Computed values

At the PBEsol level, CdHg7Te8 (C2/m) shows a minimum first-shell distance around Hg of 2.999 Å and a d_max from Hg to its first coordination shell of 3.042 Å.
At the r2SCAN level, Cd4HgTe2Se3 (Cm) shows a minimum first-shell distance around Hg of 2.690 Å and a d_max from Hg to its first coordination shell of 2.709 Å.